According to r2SCAN, SrSiSO2 in P4/mmm has a volume of 13.2 Å³ per atom.

At the r2SCAN level, SrAgCu2Sb2 in P-3m1 shows a volume of 22.2 Å³ per atom.